When a free-standing Hf0.5Zr0.5O2 slab (parent phase: polar orthorhombic Pca21, orientation: (110), cation layers: 8) (polar axis c, Hf and Zr in alternate planes, with 1 × (3 O replaced by 2 N) on each face per 37 Å² cell) is calculated with r²SCAN+rVV10 (remark: not checked against measurements), the polar displacement at the film centre normalised to bulk, projected on the bulk polarisation direction is 82 %, the magnitude of the in-plane relative cation–anion displacement in the middle of the slab is 0.237 Å and the magnitude of the cation off-centring relative to the anions, perpendicular to the surface, at the centre of the film is 0.011 Å. We ran r²SCAN+rVV10 on a free-standing HfO2 slab (parent phase: polar orthorhombic Pca21, orientation: (011), cation layers: 12) (c-axis polarization, per 37 Å² cell: 1 extra F⁻ on the positive side, 1 F in place of O on the negative side) (remark: not checked against measurements) and found that its polar displacement at the film centre normalised to bulk, projected on the bulk polarisation direction is 104 %, its magnitude of the in-plane relative cation–anion displacement in the middle of the slab is 0.204 Å and its out-of-plane cation displacement relative to the anions at the slab centre (towards the positive face) is 0.219 Å. We ran r²SCAN+rVV10 on a free-standing (10-10) film of 6 cation layers cut from wurtzite (P63mc) ZnO (2×1 cell, with 5 H2O taken up on each face per 34 Å² cell) (remark: not checked against measurements) and found that its polar displacement at the film centre normalised to bulk, projected on the bulk polarisation direction is 100 %, its magnitude of the in-plane relative cation–anion displacement in the middle of the slab is 0.625 Å and its magnitude of the cation off-centring relative to the anions, perpendicular to the surface, at the centre of the film is 0.001 Å. When a free-standing ZrO2 slab (parent phase: polar orthorhombic Pca21, orientation: (101), cation layers: 8) (c as the polar axis, uptake of 1 H2O per surface plus transfer of 1 H⁺ from the positive to the negative surface, cell area 37 Å²) is calculated with r²SCAN+rVV10 (remark: not checked against measurements), the polar displacement at the film centre normalised to bulk, projected on the bulk polarisation direction is 111 %, the magnitude of the in-plane relative cation–anion displacement in the middle of the slab is 0.221 Å and the out-of-plane cation displacement relative to the anions at the slab centre (towards the positive face) is 0.234 Å. When a free-standing (11-20) film of 8 cation layers cut from wurtzite (P63mc) AlN (bare) is calculated with r²SCAN+rVV10 (remark: not checked against measurements), the polar displacement at the film centre normalised to bulk, projected on the bulk polarisation direction is 101 %, the magnitude of the in-plane relative cation–anion displacement in the middle of the slab is 0.596 Å and the magnitude of the cation off-centring relative to the anions, perpendicular to the surface, at the centre of the film is 0.000 Å. When a (0001) slab in vacuum with 6 cation layers cleaved from bulk wurtzite GaN (space group P6_3mc) (2 by 2 cell, the positive face taking up 3 Cl⁻ and the negative face the same number of H⁺ for every 35 Å²) is calculated with r²SCAN+rVV10 (remark: not checked against measurements), the polar displacement at the film centre normalised to bulk, projected on the bulk polarisation direction is 101 %, the magnitude of the in-plane relative cation–anion displacement in the middle of the slab is 0.000 Å and the out-of-plane cation displacement relative to the anions at the slab centre (towards the positive face) is 0.647 Å.